Computed values

Formula & System & Method & Highest harmonic frequency [1/cm] \\
\hline
[Ru(C3H5O3)(H2O)4]²⁺ complex in water & octahedral, doublet, ligand bound by 1 alcohol OH and 1 carboxyl O, protonated at coordinated alcohol O; ligand, in any protonation state: L-lactate & B3LYP-D4/C-PCM with no outer waters & 3787 \\
[ReO2Cl2(OH)(H2O)] (solvent: water) & geometry: distorted octahedral, multiplicity: 1 & B3LYP-D4/C-PCM with no outer waters & 3794 \\
C4H4O4²⁻ dissolved in water & singlet; ligand, in any protonation state: succinate & B3LYP-D4/C-PCM with no outer waters & 3102 \\
[GaF6]³⁻ dissolved in water & octahedrally coordinated, singlet spin state & B3LYP-D4/C-PCM with no outer waters & 467 \\
[CoCl2(H2O)4] (solvent: water) & octahedral coordination, spin quartet & B3LYP-D4/C-PCM with no outer waters & 3827 \\
[NiCl3(H2O)3]⁻ dissolved in water & octahedral triplet, two unpaired electrons & B3LYP-D4/C-PCM with no outer waters & 3773 \\
aqueous [NbO(H3SiO4)(OH)2(H2O)2] & distorted octahedral, singlet, ligand bound by 1 O, protonated at O ×3; ligand, in any protonation state: silicate & B3LYP-D4/C-PCM with no outer waters & 3813 \\
[Ga(C3H3O4)(H2O)5]²⁺ complex in water & octahedral, singlet, ligand bound by 1 carboxyl O, protonated at carboxyl O; ligand, in any protonation state: malonate & B3LYP-D4/C-PCM with no outer waters & 3792 \\
aqueous [Sc(H2PO4)(H2O)5]²⁺ & octahedral, singlet, ligand bound by 1 phosphoryl O, protonated at phosphoryl O ×2; ligand, in any protonation state: phosphate & B3LYP-D4/C-PCM with no outer waters & 3820 \\
[Cu(SO4)(OH)]²⁻ dianion in the aqueous phase & linear, singlet, ligand bound by 1 sulfuryl O; ligand, in any protonation state: sulfate & B3LYP-D4/C-PCM with no outer waters & 3796 \\
[NbOF2(OH)3]²⁻ dianion in the aqueous phase & octahedrally coordinated, singlet spin state & B3LYP-D4/C-PCM with no outer waters & 3811 \\
[MoO3(C3H2O4)(H2O)]²⁻ dianion in the aqueous phase & distorted octahedral, singlet, ligand bound by 2 carboxyl O; ligand, in any protonation state: malonate & B3LYP-D4/C-PCM with no outer waters & 3822 \\
aqueous [Sn(H3SiO4)(H2O)4]⁺ & roughly square pyramidal, singlet, ligand bound by 1 O, protonated at O ×3; ligand, in any protonation state: silicate & B3LYP-D4/C-PCM with no outer waters & 3844 \\
[Co(H2PO4)(H2O)5]²⁺ complex in water & octahedral, singlet, ligand bound by 1 phosphoryl O, protonated at phosphoryl O ×2; ligand, in any protonation state: phosphate & B3LYP-D4/C-PCM with no outer waters & 3761 \\
[BiCl3(H2O)3] (solvent: water) & octahedrally coordinated, singlet spin state & B3LYP-D4/C-PCM with no outer waters & 3824 \\
[WO2(C6H6O7)(OH)]⁻ dissolved in water & distorted octahedral, singlet, ligand bound by 1 alcohol O and 2 carboxyl O, protonated at carboxyl O ×2; ligand, in any protonation state: citrate & B3LYP-D4/C-PCM with no outer waters & 3789 \\